DFT results

Compound, Symmetry, Functional, Remark, Result
tetragonal Si2BSb, #122, r2SCAN, -, volume per atom 18.5 Å3/atom
orthorhombic yttrium iron boride (YFeB4), #55, r2SCAN, the magnetic order is undecided, maximum on-site magnetic moment 1.62 Bohr magnetons; volume magnetization μ0M 0.00 T; magnitude of the spin polarization at the Fermi level 0.00 %; energy gain of the FM state over the most stable alternative spin configuration 0.0 meV per magnetic atom